Computed values

| Crystal | Symmetry | Case | Method | Remark | Conduction band minimum below the vacuum level [eV] | expt. |
|---|---|---|---|---|---|---|
| MgAu2F8 | P21/c | (0 1 1) facet, terminated by F over F, Au, F and F, from the bulk band edges | r2SCAN | - | 7.18 | - |
| chalcopyrite cadmium silicon phosphide | - | (1 1 0) facet, terminated by P over CdSi, from the bulk band edges | HSE06 | - | 3.81 | - |
| CaP | P-62m | (11-20) surface, ending in Ca over 2 Ca and 6 P, from the bulk band edges | HSE06 | The ionisation energy lies outside the usual range, so it may be wrong | 0.90 | - |
| rocksalt magnesium selenide | Fm-3m | (1 0 0) facet, terminated by MgSe over MgSe, from the bulk band edges | r2SCAN | - | 2.95 | - |
| cubic scandium fluoride | - | (1 0 0) facet, terminated by a half layer of F over ScF2, from the bulk band edges | r2SCAN | - | 3.99 | - |
| PbSnS3 | Pnma | (1 0 0) facet, terminated by Pb over S, from the bulk band edges | HSE06 | - | 4.32 | - |
| titanium triselenide | P21/m | (1 0 0) facet, terminated by Se over Se and Ti, from the bulk band edges | r2SCAN+rVV10 | - | 4.62 | - |
| K6CoSe4 | P63mc | (10-10) facet, terminated by K over 2 K, from the bulk band edges | r2SCAN+rVV10 | - | 0.93 | - |
| alpha-beryllium bromide | - | (0 1 0) facet, terminated by Br over Be, from the bulk band edges | HSE06 | - | 1.28 | - |
| CoMnV4O12 | P1 | (0 1 -1) facet, terminated by 2 O over CoV2, from the bulk band edges | HSE06 | - | 5.44 | - |
| TiGeVO6 | P42nm | (1 1 0) facet, terminated by 3 O over Ti2Ge2V2O6, from the bulk band edges | r2SCAN+U | - | 5.35 | - |
| nickel ultraphosphate | P21/c | (1 0 -1) facet, terminated by a half layer of O over a half layer of O, PO, P, PO, a half layer of O, 2 O, a half layer of O, 2 O, O, P, Ni, Ni, P, O, 2 O, 2 O, 2 O, 2 O, PO, P, PO, PO, P, PO, 2 O, 2 O, 2 O and 2 O, from the bulk band edges | r2SCAN+U | - | 4.18 | - |
| KMgP | P4/nmm | (1 0 3) facet, terminated by KP over Mg, from the bulk band edges | r2SCAN | - | 1.04 | - |
| potassium tetrafluoroberyllate | Pnma | (0 0 1) facet, terminated by K over 2 F, from the bulk band edges | HSE06 | - | -1.06 | - |
| Sr3SbP | Pnma | (0 0 1) facet, terminated by 2 Sr over Sr, from the bulk band edges | r2SCAN+rVV10 | - | 1.70 | - |
| Ba7Ir6O19 | C2/m | (0 0 1) facet, terminated by Ba over O, from the bulk band edges | r2SCAN | - | 2.54 | - |
| ordered AlSb0.75As0.25 | P-43m | (2 1 0) facet, terminated by Al over 2 Sb, from the bulk band edges | HSE06 | - | 3.69 | - |
| 9R-barium manganite | - | (10-14) facet, terminated by a half layer of O over Mn, from the bulk band edges | HSE06 | - | 3.31 | - |
| ReO3-type iron(III) fluoride | Pm-3m | (1 0 0) facet, terminated by a half layer of F over FeF2, from the bulk band edges | HSE06 | - | 6.20 | - |
| YAg3Te3 | R-3 | (2-1-16) facet, terminated by Ag2Te2 over AgTe, from the bulk band edges | HSE06 | - | 3.50 | - |
| double perovskite La2MgPtO6 | - | (0 0 1) facet, terminated by a half layer of La2O2 over 2 O, from the bulk band edges | HSE06 | - | 0.58 | - |
| NaCl-type barium oxide | - | (1 1 0) facet, terminated by BaO over BaO, from the bulk band edges | HSE06 | - | 0.48 | BaO (Fm-3m): electron affinity = 0.6 eV (approximate, oxide cathode, photoemission and absorption thresholds) |
| Gd4Al4O11 | Pm | (1 0 0) facet, terminated by 2 O over O, Gd2Al2, O, 2 O, 2 O and O, from the bulk band edges | r2SCAN | - | 2.21 | - |
| ordered AgGaTe1.5Se0.5 | C2 | (1 1 -1) facet, terminated by Se over AgGa, from the bulk band edges | HSE06 | - | 4.27 | - |
| Ba3V2O3S4 | P63 | (10-11) facet, terminated by BaS over S, from the bulk band edges | r2SCAN | - | 3.49 | - |
| BeCdSi2P4 | I-4 | (0 0 1) facet, terminated by a half layer of P over CdSi, from the bulk band edges | r2SCAN | - | 4.22 | - |
| plutonium oxyfluoride | P4/nmm | (1 0 0) facet, terminated by PuOF over PuOF, from the bulk band edges | r2SCAN | - | 1.84 | - |
| ordered Sr1.5Ca0.5MnO4 | P4mm | (0 0 1) facet, terminated by O over Sr, MnO2 and Sr, from the bulk band edges | HSE06 | - | 2.14 | - |
| w-boron nitride | - | (11-20) facet, terminated by BN over BN, from the bulk band edges | HSE06 | - | 0.75 | BN (cubic, F-43m): electron affinity = -0.3 eV |
| ordered Sr0.75Ca0.25O | Cmmm | (0 1 0) facet, terminated by SrCaO2 over Sr2O2, from the bulk band edges | HSE06 | - | 0.06 | - |
| CaFe5O7 | Cmcm | (110) surface, ending in half a plane of O over half a plane of Fe, half a plane of O and 2 O, from the bulk band edges | r2SCAN+U | - | 3.19 | - |
| In2S3 | I41/amd | (110) surface, ending in half a plane of In over In3S6, from the bulk band edges | HSE06 | - | 4.97 | - |